Simulation summary

Calculations on the recoil ejection of Br from the surface of initially bare amorphous HfO2, then modified (added HBr: 0.8 per nm²) (kick along the outward normal to the Br atom, which has 1 Br-Hf bond to the surface and is outermost, 1.19 nm² cell at 0 K) with r²SCAN molecular dynamics (remark: not checked against measurements; it probably comes clear as an ion, and the cost of making it neutral is counted; the fragment may still share charge with the slab where its flight was stopped; a learned potential made the glass; from the kinematics of one elastic head-on hit from behind, so not a sputtering threshold) yield a minimum He ion energy needed to transfer the threshold recoil energy of 30.4 eV, a minimum Ne ion energy needed to transfer the threshold recoil energy of 8.57 eV, a minimum Ar ion energy needed to transfer the threshold recoil energy of 6.21 eV, a minimum Kr ion energy needed to transfer the threshold recoil energy of 5.52 eV, a minimum Xe ion energy needed to transfer the threshold recoil energy of 5.87 eV and a min. e-beam energy for threshold recoil of 172 keV.
With r²SCAN molecular dynamics, we obtain for the recoil ejection of O from the surface of bare monoclinic WO3(001) (kick along the outward normal to the O atom, which has 1 O-W bond to the surface and is outermost, 1.08 nm² cell at 0 K) (remark: not checked against measurements; from the kinematics of one elastic head-on hit from behind, so not a sputtering threshold) a minimum He ion energy needed to transfer the threshold recoil energy of 12.6 eV, a minimum Ne ion energy needed to transfer the threshold recoil energy of 8.19 eV, a minimum Ar ion energy needed to transfer the threshold recoil energy of 9.90 eV, a minimum Kr ion energy needed to transfer the threshold recoil energy of 15.0 eV, a minimum Xe ion energy needed to transfer the threshold recoil energy of 20.9 eV and a min. e-beam energy for threshold recoil of 55.9 keV.
Calculations on the recoil ejection of H from the surface of Si(110), with one H on each top Si atom, then modified (added H: 3.2 per nm²) (kick along the outward normal to the H atom, which has 1 H-Si bond to the surface and is outermost, 1.25 nm² cell at 0 K) with r²SCAN molecular dynamics (remark: this method missed its lab check on differences between elements' cohesive energies; from the kinematics of one elastic head-on hit from behind, so not a sputtering threshold) yield a minimum He ion energy needed to transfer the threshold recoil energy of 6.56 eV, a minimum Ne ion energy needed to transfer the threshold recoil energy of 23.3 eV, a minimum Ar ion energy needed to transfer the threshold recoil energy of 43.9 eV, a minimum Kr ion energy needed to transfer the threshold recoil energy of 89.7 eV, a minimum Xe ion energy needed to transfer the threshold recoil energy of 139 eV and a min. e-beam energy for threshold recoil of 1.93 keV.
Calculations on the recoil ejection of Cl from the surface of initially bare W(110), then modified (added Cl: 14.2 per nm²) (kick along the outward normal to the Cl atom, which has 1 Cl-W bond to the surface and is outermost, 0.85 nm² cell at 0 K) with r²SCAN molecular dynamics (remark: this method missed its lab check on differences between elements' cohesive energies; from the kinematics of one elastic head-on hit from behind, so not a sputtering threshold) yield a minimum He ion energy needed to transfer the threshold recoil energy of 12.4 eV, a minimum Ne ion energy needed to transfer the threshold recoil energy of 4.89 eV, a minimum Ar ion energy needed to transfer the threshold recoil energy of 4.54 eV, a minimum Kr ion energy needed to transfer the threshold recoil energy of 5.41 eV, a minimum Xe ion energy needed to transfer the threshold recoil energy of 6.75 eV and a min. e-beam energy for threshold recoil of 68.5 keV.
Calculations on the recoil ejection of W from the surface of bare WC(0001), ending in W (W recoil perpendicular to and away from the surface, outermost site, 3 W–C surface bonds, cell area 0.88 nm², 0 K) with r²SCAN molecular dynamics (remark: not checked against measurements; the free atom's calculated spin isn't the real one's; from the kinematics of one elastic head-on hit from behind, so not a sputtering threshold) yield a minimum He ion energy needed to transfer the threshold recoil energy of 154 eV, a minimum Ne ion energy needed to transfer the threshold recoil energy of 36.1 eV, a minimum Ar ion energy needed to transfer the threshold recoil energy of 21.9 eV, a minimum Kr ion energy needed to transfer the threshold recoil energy of 15.0 eV, a minimum Xe ion energy needed to transfer the threshold recoil energy of 13.2 eV and a min. e-beam energy for threshold recoil of 656 keV.
With r²SCAN molecular dynamics, we obtain for the recoil ejection of H from the surface of initially bare β-Si3N4(10-10), then modified (added HF: 0.8 per nm²) (T = 0 K, cell area A = 1.32 nm², outward recoil ⊥ surface, H bound to 1 surface N, height −1.33 Å relative to the topmost atom) (remark: not checked against measurements; from the kinematics of one elastic head-on hit from behind, so not a sputtering threshold) a minimum He ion energy needed to transfer the threshold recoil energy of 7.32 eV, a minimum Ne ion energy needed to transfer the threshold recoil energy of 26.0 eV, a minimum Ar ion energy needed to transfer the threshold recoil energy of 49.0 eV, a minimum Kr ion energy needed to transfer the threshold recoil energy of 100 eV, a minimum Xe ion energy needed to transfer the threshold recoil energy of 156 eV and a min. e-beam energy for threshold recoil of 2.16 keV.
With r²SCAN molecular dynamics, we obtain for the recoil ejection of F from the surface of initially clean a-InGaZnO4 carrying 3.4 HF per square nanometre (T = 0 K, cell area A = 1.16 nm², outward recoil ⊥ surface, F bound to 1 surface In, height −0.90 Å relative to the topmost atom) (remark: not checked against measurements; the fragment may still share charge with the slab where its flight was stopped; a weaker kick sends it skimming sideways, and might free it in the end; a learned potential made the glass; from the kinematics of one elastic head-on hit from behind, so not a sputtering threshold) a minimum He ion energy needed to transfer the threshold recoil energy of 10.9 eV, a minimum Ne ion energy needed to transfer the threshold recoil energy of 6.28 eV, a minimum Ar ion energy needed to transfer the threshold recoil energy of 7.18 eV, a minimum Kr ion energy needed to transfer the threshold recoil energy of 10.4 eV, a minimum Xe ion energy needed to transfer the threshold recoil energy of 14.2 eV and a min. e-beam energy for threshold recoil of 51.7 keV.